| crystal | space group | system | lab value | method | remark | result |
|---|---|---|---|---|---|---|
| Li2Au4S3 | I-42m | - | - | r²SCAN | - | magnetization M 0.00 μB/atom |
| CrBrF2 | I41/amd | - | - | r²SCAN+U | - | highest magnetic moment on any atom 2.42 μB; net magnetization 0.00 T; energy by which FM order is favored over the best competing order -23 meV per magnetic atom |
| SiH3F (silyl fluoride) | P21/c | - | - | r²SCAN+D4 | - | magnitude of the lattice energy 30.4 kJ/mol; non-dispersion-corrected lattice energy 18.2 kJ/mol |
| LaSb (lanthanum monoantimonide) | P63/mmc | no spin | LaSb (Fm-3m): cohesive energy = 913 kJ/mol (heats of formation) | r²SCAN | - | ρ_calc 6.13 g/cm^3; cohesive energy (E_coh) 4.74 eV atom⁻¹; DOS(E_F) 0.06 per eV per atom |
| MnBe3 | P4/mmm | - | - | r²SCAN | - | magnetization M 0.00 μB/atom |
| NaCr5Se8 | C2/m | - | - | r²SCAN fit to orders, Monte Carlo | - | Curie temperature from energy mapping 156 K |
| BeMnAlO4 | Imma | - | - | r²SCAN+U | - | E_f -2.69 eV atom⁻¹ |
| Ba3Er2O6 | Cmce | - | - | r²SCAN | 4f moments left out | magnetization M 0.00 μB/atom |
| FeOF (iron(III) oxyfluoride) | Pmn21 | - | FeOF (P42/mnm): ordered moment = 4.8 μB (for Fe, 4.2 K) | r²SCAN | - | highest magnetic moment on any atom 3.69 μB; net magnetization 0.00 T; energy by which FM order is favored over the best competing order -342 meV per magnetic atom |
| MgTiV2N4 | P-3m1 | - | - | r²SCAN | - | K_0 275 GPa |
| Ba2FeSbO6 | Fm-3m | - | - | HSE06 | - | computed energy gap 3.40 eV |
| Sc3Zr | P63/mmc | - | - | PBE | - | computed energy gap 0.00 eV |
| LiSrBi | P63/mmc | - | - | PBE | - | volume 29.9 Å³/atom |
| K2AuAs | Cmcm | - | - | r²SCAN | - | E_f -0.63 eV atom⁻¹ |
| Rb2GeTe5 | I4/mcm | - | - | r²SCAN+rVV10 | - | modulus of rigidity 10 GPa; modulus of elasticity 26 GPa |
| LiLaTi2O6 | Pmc21 | - | - | HSE06 | - | computed energy gap 4.53 eV |